First-principles data

Mg2Zn3O5 in Cm / r2SCAN / shortest Mg nearest-neighbour distance 1.957 angstrom / longest Mg–neighbour distance in the first coordination sphere 1.967 angstrom
monoclinic magnesium titanium trioxide in C2/m / PBE / shortest Mg nearest-neighbour distance 1.945 angstrom / longest Mg–neighbour distance in the first coordination sphere 1.995 angstrom